Calculated properties

- CuAuAl (C2/m): r2SCAN meta-GGA ħω_p (intraband, unscreened) 6.97 eV, lowest of the three principal unscreened plasma energies 6.34 eV, lowest-energy plasmon 12.36 eV, −Re(ε)/Im(ε) at a wavelength of 633 nm 1.2, solar absorptance of an opaque sample 26 %, T$_{lum}$ (film thickness 10 nm) 34 %